Computed values

Calculations on Mn₃FePd₄ (space group P2/m, No. 10) ((001) plane strained biaxially by -1%) with GGA-PBEsol yield a magnetization M of 2.0 μB per atom.